As3 In5 O1 S2 [Pmm2] by PBEsol -> heat of formation -0.4 eV atom⁻¹
Al9 Hf1 Nb1 W1 [Fmm2] by r2SCAN (remark: doubtful) -> λep 0.096, electronic MFP λe (T = 300 K) 21.68 nm
Sc2MnRu2Sn [P-3m1] by MACE-MPA-0 (machine-learned potential) -> lowest zone-center optical phonon frequency (negative if imaginary) 130.9 cm^-1
KNaH4N2 [Pm] by optB88-vdW -> electron band mass 0.42 m_e